1. Ba3SrHg2Bi4 (space group Cm, no. 8): PBEsol mean distance from Ba to its 8 nearest neighbours 3.569 Å, mean distance from Sr to its 8 nearest neighbours 3.531 Å